When Heusler Cu2HfAl in Fm-3m is calculated with PBEsol, the shear modulus is 56 GPa and the Young's modulus is 149 GPa.
We ran r2SCAN on MoRe3Os4 in P-6m2 and found that its shear modulus is 225 GPa and its Young's modulus is 566 GPa.